The (11-20) surface of InGa3AlP5 (R3m) (7.8 Å film) was studied in LDA, where its VBM depth below vacuum equals 5.61 eV.
Within r2SCAN, neutral V_Ti (site 1 of 2) in NASICON-type CaTi4P6O24 (35-atom host supercell) is found to have a net spin magnetisation per cell of 4 μB and a maximum local spin moment of 0.555 μB.
Neutral V_Mo (next to 6 Se) in WMoSe3Te (No. 156) (36-atom host supercell) was studied in PBE+D3(BJ) (remark: doubtful), where its net spin magnetisation per cell equals 0.335 μB and its maximum local spin moment equals 0.055 μB.
Fe2Ni2AuCu (No. 6) was studied in r2SCAN, where its density of electronic states g(E) within roughly 0.4 eV on either side of the Fermi level equals 0.770 states/eV per atom, its spin polarization near the Fermi level equals -64.06 % and its maximum local spin moment equals 3.045 μB.
Within SevenNet-l3i5 (machine-learned potential), Ni_Pd in PdGa5 (No. 140) (site fraction 1/4) is found to have a substitution energy E_sub of 0.53 eV.
LaYAl6 (No. 187) was studied in SevenNet-l3i5 (machine-learned potential), where its average volume per atom equals 21.0 Å3/atom.
Within PBEsol, the (11-20) YAuGe surface (No. 186) (film 6.6 angstroms in thickness) is found to have a nearest-neighbor distance averaged over all atoms of 2.753 Å, a slab thickness between the outermost nuclei of 4.877 Å and a smallest interatomic separation of 2.633 Å.
A nanosheet of InSbSTe2 (No. 160) (3-layer stack) was studied in r2SCAN+D3(BJ), where its computed minimum direct band gap equals 0.831 eV.
C54 TiSi2 (No. 70) (biaxially strained by +2.4% in the (001) plane) was studied in PBEsol, where its density of electronic states g(E) within roughly 0.4 eV on either side of the Fermi level equals 0.353 states/eV per atom.
In substituting for Si (site 1 of 2) in Ge3Si3N8 (C2) (1 in 6) was studied in PBE (remark: doubtful: it includes the strain energy of another functional's geometry), where its substitution energy E_sub equals 4.01 eV.
Within LDA, a neutral Si vacancy (site 2 of 4) in SnSi4C5 (P3m1) (40-atom cell) is found to have a computed largest eigenvalue gap in the neighborhood of the Fermi level of 0.374 eV and a computed energy gap between occupied and unoccupied states of 0.035 eV.
A (110) film of ZnSe (about 8 Å thick, with O for the outermost Se) was studied in HSE06, where its computed bandgap equals 1.63 eV.
A slab cut parallel to the (001) plane of Na2CuInP2 (t ≈ 7 Å, outermost Na atoms replaced with K) was studied in PBE, where its work function φ equals 1.56 eV.
Ga3AlS6 (No. 146) was studied in r2SCAN, where its E_f equals -0.78 eV/atom.
Neutral V_Cd in CdZn2O3 (No. 186) (36-atom cell, μi = μi(pure element)) was studied in PBEsol, where its defect formation energy equals 4.54 eV.
Within LDA, the (11-20) In2GaAlN4 surface (No. 156) (film 8.4 angstroms in thickness) is found to have an E_vac − E_CBM of 4.85 eV.
Within r2SCAN, Ga_Zn (site 3 of 5) in CdZn5S3Se3 (No. 156) (doped with 5% gallium) (remark: doubtful: the moment doesn't fit the electron count, so bands are partly filled on this k-mesh) is found to have a computed largest eigenvalue gap in the neighborhood of the Fermi level of 0.640 eV and a computed energy gap between occupied and unoccupied states of 0.000 eV.
TaWTi6C8 (No. 10) was studied in PBEsol, where its average volume per atom equals 10.1 Å3/atom.
Li4Bi2NbSbO12 (Imm2) was studied in r2SCAN (remark: doubtful: it includes the strain energy of another functional's geometry), where its enthalpy of mixing ΔH_mix from the Amm2 end members Li2BiNbO6 and Li2BiSbO6 equals 1.130 meV/atom.
Within HSE06, MgPbO3 (No. 161) is found to have a computed bandgap of 2.06 eV.
Within r2SCAN, neutral H_i in TaWN2 (No. 25) (32-atom host supercell) is found to have a density of electronic states g(E) within roughly 0.4 eV on either side of the Fermi level of 0.379 states/eV per atom.
the (0001) β-Si3N4 surface (film 7.3 angstroms in thickness) was studied in LDA, where its VBM depth below vacuum equals 6.05 eV.
InGa5P3Sb2As (Pm) was studied in PW91, where its average volume per atom equals 25.2 Å3/atom.
K2Bi2SnS6 (P-31m) was studied in MACE-MPA-0 (machine-learned potential), where its average volume per atom equals 29.1 Å3/atom.
the (11-20) MgZnSSe surface (No. 160) (film 4.0 angstroms in thickness) was studied in PBE+D3(BJ), where its E_vac − E_CBM equals 3.04 eV.
Within PBE0, Al4BAs5 (No. 8) is found to have a computed largest eigenvalue gap in the neighborhood of the Fermi level of 1.842 eV and a computed energy gap between occupied and unoccupied states of 1.842 eV.
Within r2SCAN, N_O (site 3 of 3) in TiSi2O6 (No. 5) (site fraction 1/24) (remark: doubtful: it includes the strain energy of another functional's geometry) is found to have a substitution energy E_sub of 5.37 eV.
CoNi2Al3 (No. 164) was studied in PBEsol, where its density of electronic states g(E) within roughly 0.4 eV on either side of the Fermi level equals 0.583 states/eV per atom.
Within LDA, the (110) surface of Co2Cu2Al (Imm2) (4.1 Å film) is found to have a work function φ of 4.92 eV.
Within PBE+D3, the (100) α-CdSO4 surface (No. 31) (film 13.2 angstroms in thickness) is found to have a surface energy per unit area of 0.64 J m⁻².
CoNiGeSi (No. 99) was studied in PBE, where its mean Fermi velocity ⟨vF⟩ equals 3.559 10⁵ m/s.
The (110) surface of HfOs (Pm-3m) (9.1 Å film) was studied in PW91 (remark: doubtful: it includes the strain energy of another functional's geometry), where its surface energy per unit area equals 2.49 J m⁻².